With r2SCAN+U, we obtain for SnV3O8 [P1] (at 300 K) a κ_lat (a axis) of 11 W/(m K), a b-direction phonon thermal conductivity kph of 11 W/(m K) and a lattice thermal conductivity along [001] of 8.5 W/(m K).
Calculations on geikielite (magnesium metatitanate) [R-3] (at 600 K) with r2SCAN yield a κ_lat (a axis) of 6.1 W/(m K), a b-direction phonon thermal conductivity kph of 6.1 W/(m K) and a lattice thermal conductivity along [001] of 5.5 W/(m K).
With r2SCAN+rVV10, we obtain for Sr4TeSe3 [P2/c] (at 600 K) a κ_lat (a axis) of 3.1 W/(m K), a b-direction phonon thermal conductivity kph of 2.9 W/(m K) and a lattice thermal conductivity along [001] of 3.1 W/(m K).
Calculations on Mg3ZnO4 [Pm-3m] (at 300 K) with r2SCAN yield a lattice thermal conductivity (kL) of 23 W/(m K), a lattice thermal conductivity κ_pure of isotopically pure material of 24 W/(m K), a lattice thermal conductivity κL for 100 nm grains of 11 W/(m K), a thermal diffusivity of the lattice of 6.8 mm²/s, a constant-volume heat capacity of 3.38 MJ/(m³ K) and a mode-heat-capacity-weighted average anharmonic linewidth as a percentage of frequency of 1.5.